Task: estimate the RPBE//rev-vdW-DF2 result for Mo(OH)* → Mo* + OH* on the Mo(321) surface (remark: this method puts whole depositions too far uphill).
Answer: surface reaction energy ΔE, each adsorbate in its own cell -0.31 eV

Task: estimate the rev-vdW-DF2 result for the elementary step CHCHCH* → C2H2* + CH* on θ-CuAl2(001) with Al termination (remark: not checked against measurements).
Answer: surface reaction energy ΔE, each adsorbate in its own cell 0.09 eV

Q: What does HSE06-D3(BJ)//r2SCAN+rVV10 give for the etch step HBr(g) → Br (on 1 Ti) + H (on 1 O) (HBr splitting its H-Br bond, starting over Ti and O) on bare anatase TiO2(001) (1.28 nm² cell) (remark: not checked against measurements)?
A: The energy change from the separated reactants to the product is -2.50 eV.

Q: What does RPBE//rev-vdW-DF2 give for the reaction Cu(hfac)(cod)* + H* → Cu(cod)* + Hhfac* on Cu(111) (Hhfac: hexafluoroacetylacetone (enol), cod: 1,5-cyclooctadiene, hfac: hexafluoroacetylacetonate) (remark: this method puts whole depositions too far uphill)?
A: The surface reaction energy ΔE, each adsorbate in its own cell is -0.38 eV.

Task: estimate the optB88-vdW//r2SCAN+rVV10 result for the reaction HfCp2Me2 → Hf(C5H5)2Me* + Me* (HfCp2Me2 = bis(cyclopentadienyl)dimethylhafnium) on pristine W(110) (1.13 nm² periodic slab model) (remark: not checked against measurements).
Answer: reaction energy from the separated reactants to the adsorbed products -2.39 eV

Task: estimate the r2SCAN+rVV10 result for the reaction O-H* + Ru(cymene)(chd) → O-Ru(chd)(cymene·H)* (Ru(cymene)(chd) = (1,3-cyclohexadiene)(p-cymene)ruthenium) on Cu2O(100) with 5.6 bridging OH/nm² (model of native copper oxide) (1.43 nm² periodic slab model) (remark: not checked against measurements).
Answer: reaction energy from the separated reactants to the adsorbed products -0.09 eV

Task: estimate the RPBE//rev-vdW-DF2 result for the reaction SiH2N(C(CH3)(NCH(CH3)2))(CH(CH3)2)* → SiHN(C(CH3)(NCH(CH3)2))(CH(CH3)2)* + H* on Co(0001) (remark: not checked against measurements).
Answer: surface reaction energy ΔE, each adsorbate in its own cell -0.62 eV

Q: What does rev-vdW-DF2 give for CH3CH2CH2* dissociation into CH3CH2CH* + H* on ScSi(010) (Sc/Si termination, c < a < b setting) (remark: not checked against measurements; the program warned about an electronic state)?
A: The surface reaction energy ΔE, each adsorbate in its own cell is 0.79 eV.

Task: estimate the rev-vdW-DF2 result for the reaction MoO(NH2)Cl2* + H* → MoO(NH2)Cl* + HCl* on Mo/N-terminated β-Mo2N(001) (remark: this method puts whole depositions too far uphill).
Answer: surface reaction energy ΔE, each adsorbate in its own cell 2.27 eV

Q: What does optB88-vdW//rev-vdW-DF2 give for H-H bond scission in adsorbed H2 to give 2 H* on Rh(111) (remark: not checked against measurements)?
A: The surface reaction energy ΔE, each adsorbate in its own cell is -0.53 eV.

Task: estimate the rev-vdW-DF2//r2SCAN+rVV10 result for the reaction HfCpCl3 → Hf(C5H5)Cl2* + Cl* (HfCpCl3 = trichloro(cyclopentadienyl)hafnium) at a full inhibitor layer of (dimethylamino)trimethylsilane (bound by SiMe3(NMe2) → SiC5H14N* + ½ H2; 1.9 per nm²) on bare Ru(0001) (1.57 nm² cell) (remark: not checked against measurements; the inhibitors move aside, over an unknown barrier).
Answer: reaction energy from the separated reactants to the adsorbed products -0.91 eV

Task: estimate the RPBE//rev-vdW-DF2 result for the reaction CH2CHCH2* → CH2CHCH* + H* on Al/Rh-terminated RhAl(110) (remark: not checked against measurements).
Answer: surface reaction energy ΔE, each adsorbate in its own cell 0.67 eV

Q: What does RPBE//rev-vdW-DF2 give for the reaction N2* → 2 N* on Si-terminated CoSi2(111) precovered with 16.1 Si per nm² (1.12 nm² cell) (remark: not checked against measurements; the surface itself rearranges; the products may have a lower form, or attract)?
A: The surface reaction energy ΔE, each adsorbate in its own cell is 1.48 eV.

Task: estimate the RPBE//rev-vdW-DF2 result for the dissociation of adsorbed SiClCH3 into adsorbed CH3 and SiCl on Si-terminated ZrSi2(021) (lattice parameters c < a < b) (remark: not checked against measurements).
Answer: surface reaction energy ΔE, each adsorbate in its own cell -0.49 eV

Q: What does RPBE//rev-vdW-DF2 give for TiF* dissociation to Ti* and F* on the Al-terminated Al3Ti(110) surface (remark: this method puts whole depositions too far uphill)?
A: The surface reaction energy ΔE, each adsorbate in its own cell is 1.05 eV.

Task: estimate the r2SCAN+rVV10//rev-vdW-DF2 result for the reaction Sc(Me-amd)3* + H* → Sc(Me-amd)2* + HMe-amd* on Al/Sc-terminated Al3Sc(111) (HMe-amd: N,N'-dimethylacetamidine, Me-amd: N,N'-dimethylacetamidinate) (remark: this method puts whole depositions too far uphill).
Answer: surface reaction energy ΔE, each adsorbate in its own cell 0.21 eV

Task: estimate the rev-vdW-DF2 result for the reaction Ti(CH3)2Cp2* → Ti(CH3)Cp2* + CH3* on Si-terminated C49-TiSi2(021) (axes a < c < b) (remark: this method puts whole depositions too far uphill).
Answer: surface reaction energy ΔE, each adsorbate in its own cell -0.61 eV

Task: estimate the rev-vdW-DF2//r2SCAN+rVV10 result for the reaction Ru(tmm)(CO)3 → Ru(tmm)(CO)2* + CO (Ru(tmm)(CO)3 = tricarbonyl(trimethylenemethane)ruthenium) at a full inhibitor layer of aniline (bound by aniline + OH* → C6H6N* + H2O; 2.3 per nm²), less one molecule per cell, on hydroxylated m-ZrO2(-111) with 4.5 bridging OH/nm² (1.33 nm² periodic slab model) (remark: not checked against measurements).
Answer: reaction energy from the separated reactants to the adsorbed products 0.48 eV and overall energy change of reaction from isolated reactants to isolated products 0.33 eV

Q: What does RPBE//rev-vdW-DF2 give for the reaction AlCl3* → AlCl2* + Cl* on Al/Ir-terminated IrAl(110) (remark: this method puts whole depositions too far uphill)?
A: The surface reaction energy ΔE, each adsorbate in its own cell is -0.01 eV.

Q: What does rev-vdW-DF2 on r2SCAN+rVV10 geometries give for the reaction Si-OH + H2O → Si-OH + H2O of one molecule with one Si-OH bond in amorphous SiO2 (OH/Si = 1/6, modeled as Si36O75H6) (at a representative 1.6 Å Si–O bond, with the attacked Si coordinated by 4 O, and the leaving O by 1 H and 1 Si at 126° to that bond) (remark: the same calculation in r2SCAN+rVV10 missed its lab check on reaction energies; the glass is a bond-switching model; an exchange, so it measures only a rearrangement of the glass)?
A: The E_products − E_reactants (free molecule and empty glass as reactants, byproduct removed to the gas phase) is 0.00 eV.

Task: estimate the r2SCAN+rVV10 result for the reaction HCOOH → O2CH* + H* (by O-H scission, opening one of the surface's Si-O bonds) on SiOCH model surface of methylated a-SiO2 (2.8 Si-CH3/nm², 1.4 OH/nm²) (1.45 nm² periodic slab model) (remark: not checked against measurements; one patch of a glass that a learned potential made; the slab may have a lower form).
Answer: reaction energy from the separated reactants to the adsorbed products 0.27 eV

Q: What does ωB97M-V//r2SCAN+rVV10 give for the reaction N-H* + Hf(OtBu)4 → N-Hf(OtBu)3* + tBuOH (Hf(OtBu)4 = tetrakis(tert-butoxo)hafnium) at a full inhibitor layer of acetic acid (bound by AcOH + NH2* → C2H3O2* + NH3; 4.3 per nm²) on amorphous Si3N4, surface groups: 4.3 NH2/nm² + 4.3 NH/nm² (1.16 nm² periodic slab model) (remark: not checked against measurements; its edge-sharing tetrahedra may be unusually reactive; one patch of a glass that a learned potential made; the slab has a lower form)?
A: The overall energy change of reaction from isolated reactants to isolated products is 0.87 eV.

Q: What does optB88-vdW//rev-vdW-DF2 give for the reaction CH2CHCHN(CH2)CH2* → CH2NCH2* + CH2CHCH* on Si-terminated NiSi2(111) (remark: not checked against measurements)?
A: The surface reaction energy ΔE, each adsorbate in its own cell is -0.03 eV.

Task: estimate the rev-vdW-DF2//r2SCAN+rVV10 result for the reaction pyrrole → C4H4N* + H* (by C-H scission, on the surface's metal atoms) on clean TiN(100) surface (1.16 nm² periodic slab model) (remark: not checked against measurements).
Answer: reaction energy from the separated reactants to the adsorbed products 0.25 eV

Task: estimate the r2SCAN+rVV10//rev-vdW-DF2 result for CH2N_ads → HCN_ads + H_ads on silicon-terminated tetragonal MoSi2(112) (remark: not checked against measurements; the surface itself rearranges).
Answer: surface reaction energy ΔE, each adsorbate in its own cell -0.01 eV

Q: What does RPBE//rev-vdW-DF2 give for the elementary step C2H6* → 2CH3* on the Ir(211) surface (remark: not checked against measurements)?
A: The surface reaction energy ΔE, each adsorbate in its own cell is -0.62 eV.

Q: What does rev-vdW-DF2 give for the reaction HI* + O* → OH* + I* on Si-terminated tetragonal WSi2(112) (remark: not checked against measurements; the surface itself rearranges)?
A: The surface reaction energy ΔE, each adsorbate in its own cell is -1.73 eV.

Q: What does HSE06-D3(BJ)//r2SCAN+rVV10 give for the reaction OH* + PhSH → SPh* + H2O (PhSH = benzenethiol) on amorphous HfO2 with 6.7 OH/nm² (1.19 nm² periodic slab model) (remark: not checked against measurements; one patch of a glass that a learned potential made)?
A: The reaction energy from the separated reactants to the adsorbed products is -1.26 eV, the overall energy change of reaction from isolated reactants to isolated products is 0.48 eV, the overall reaction energy, separated reactants to separated products (annealed surface) is 0.23 eV and the product desorption energy is 1.74 eV.

Task: estimate the optB88-vdW//r2SCAN+rVV10 result for the reaction N-H* + Hf(NEtMe)4 → N-Hf(NEtMe)3* + HNEtMe (Hf(NEtMe)4 = tetrakis(ethylmethylamido)hafnium) on AlN(0001) with three NH2 and one NH3 per four surface Al atoms (1.00 nm² periodic slab model) (remark: not checked against measurements; the polar slab has an unscreened field).
Answer: reaction energy from the separated reactants to the adsorbed products -0.39 eV, overall energy change of reaction from isolated reactants to isolated products 0.10 eV, overall reaction energy, separated reactants to separated products (annealed surface) -1.39 eV and product desorption energy 0.49 eV

Task: estimate the r2SCAN+rVV10 result for the reaction O-H* + SiMe2(tBu)(NMe2) → O-SiMe2(tBu)* + HNMe2 (SiMe2(tBu)(NMe2) = (tert-butyl)(dimethylamino)dimethylsilane) on amorphous Al2O3 with 7.2 OH per nm² (1.11 nm² cell) (remark: not checked against measurements; one patch of a glass that a learned potential made; the slab has a lower form).
Answer: reaction energy from the separated reactants to the adsorbed products -1.44 eV, overall energy change of reaction from isolated reactants to isolated products -1.02 eV and product desorption energy 0.42 eV

Q: What does optB88-vdW//rev-vdW-DF2 give for the reaction AlH3Cl* + TaCl4* → TaHCl4* + AlH2Cl* on Al-terminated Al3Ta(110) (remark: this method puts whole depositions too far uphill; the program warned about an electronic state)?
A: The surface reaction energy ΔE, each adsorbate in its own cell is 0.18 eV.

Task: estimate the RPBE//rev-vdW-DF2 result for H elimination from cyclo[CCH2CHCHCHCH2CH2CH]* to give cyclo[CCHCH2CH2CHCHCHCH]* + H* on the Si-terminated (011) face of IrSi (b < a < c) (remark: not checked against measurements).
Answer: surface reaction energy ΔE, each adsorbate in its own cell 0.31 eV